Simulation summary

formula, symmetry, system, theory, remark, result, measured
Ga₅P₄Sb, "Imm2, no. 44", biaxially strained by -0.5% in the (100) plane, PBEsol+D3, -, volume 21.5 Å³ per atom, -
Y2SiSe, I41/amd, -, LAK, -, density of states within about 0.2 eV of the Fermi level 0.113 states/eV per atom, -
LaRuRhP2, I-4m2, -, PBEsol, -, "elastic constant C33 121.6 GPa; elastic constant C44 39.16 GPa; Drude plasma energy (mean over directions) 3.728 eV; Drude plasma energy (in the basal plane) 3.569 eV; Drude plasma energy (along c) 4.027 eV; resistivity times mean free path, ρλ (mean over directions) 18.66 10⁻¹⁶ Ω m²", -
Ag₂SrP₄, "I4/mmm, no. 139", -, r²SCAN, -, formation energy -0.26 eV per atom, -
In₂Cu₃Ti, "P4/mmm, no. 123", -, HSE06, -, net magnetic moment 0.15 μB per atom, -
La2Ni2Zn, C2/m, -, optPBE-vdW, -, computed band gap 0.00 eV, -
MgCdZn4S6, P3m1, -, r²SCAN, -, hole mass (harmonic mean over directions) 0.641 m_e, -
Bi₃AuPt, "P2₁/m, no. 11", at the lattice parameters of NiAuBi₃, PET-OMat-S (machine-learned potential), without LO-TO splitting, highest zone-center phonon frequency 139 cm⁻¹, -
Zn₃Au₄, "I4/mmm, no. 139", -, r²SCAN, -, formation energy -0.17 eV per atom, -
RuHfK₂O₆, "Fm-3m, no. 225", -, rev-vdW-DF2+SOC, -, density of states within about 0.2 eV of the Fermi level 0.499 states/eV per atom; largest spin moment on one atom 0.003 μB, -
LaAl, "Pm-3m, no. 221", -, PBEsol, -, density 5.215 g/cm³; mean distance to the nearest neighbour 3.249 Å; lattice constant a 3.752 Å; mean distance from the Al site to its 8 nearest neighbours 3.249 Å, LaAl (Cmcm): density = 5.145 g/cm³ (X-ray density)
In4SbN3, Pm-3m, -, HISS, "doubtful: the k-mesh, or the interpolation on it, may be too coarse", density of states within about 0.2 eV of the Fermi level 0.201 states/eV per atom, -
Ge₂Bi₂S₅, "R3m, no. 160", -, HSEsol, doubtful: the gap is so narrow that the bands may be crossed or inverted, computed smallest direct gap 0.313 eV, -
Tl₂SiCl₆, "Fm-3m, no. 225", -, r²SCAN, -, volume 25.5 Å³ per atom, -
Pt₃CaSr₂Si₆, "C2/m, no. 12", -, AM05, -, density of states within about 0.4 eV of the Fermi level 0.321 states/eV per atom, -
Si₅C₃, "R3m, no. 160", "uniaxial ε_[0001] = +2%, ε⊥ = 0", MACE-MPA-0 (machine-learned potential), -, "energy relative to the unstrained cell 3.176 meV/atom; uniaxial stress, positive in tension 3.814 GPa", -
GaZr₃Hf₂, "P4/mmm, no. 123", -, r²SCAN, -, density 8.951 g/cm³; mean distance to the nearest neighbour 3.056 Å; lattice constant a 3.199 Å; lattice constant c 12.70 Å; mean distance from the Ga site to its 12 nearest neighbours 3.025 Å, -
SnHgCuNaSe₄, "I-4, no. 82", biaxially strained by +1.2% in the (110) plane, r²SCAN, -, volume 27.8 Å³ per atom, -
CoSnCl5F, P1, at 1 GPa, HSE06, -, lattice constant a 5.971 Å; lattice constant b 6.004 Å; lattice constant c 6.363 Å; density 3.630 g/cm³; mean distance to the nearest neighbour 2.292 Å; shortest distance from Co to its first shell of neighbours 2.093 Å, -
ZnCoMn₂, "P4mm, no. 99", at p = 2.5 GPa, HSE06, -, lowest optical phonon at the zone centre (negative if imaginary) 152.3 cm⁻¹, -
KBaP, F-43m, -, PET-OMat-S (machine-learned potential), -, bulk modulus 23 GPa, -
Ta2V2GeSi, P4mm, -, optPBE-vdW, -, density of states within about 0.2 eV of the Fermi level 0.577 states/eV per atom, -
Sc2TiNbO7, Cm, -, PET-OMat-S (machine-learned potential), -, lowest optical phonon at the zone centre (negative if imaginary) 94.28 cm⁻¹, -
In₂Te, "Cmcm, no. 63", -, HISS+SOC, -, volume 30.7 Å³ per atom, -